MS-B86bl predicts that Ta2Cd (I4/mmm) has a volume of 18.8 Å³ per atom.
HLE16 gives In2Ga5As7 (R3m) (remark: doubtful: the gap is so narrow that the bands may be crossed or inverted) a calculated band gap of 0.13 eV.
HSEsol predicts that Sc₂InS (R3̄m) has a volume of 20.2 Å³ per atom.
DFT-r2SCAN predicts that Bi₃O₄Cl (P4/mmm) (in the Bi₃O₄Br lattice) has an elastic constant C33 of 69.74 GPa, an elastic constant C44 of 10.00 GPa and a Poisson's ratio (Hill average) of 0.310.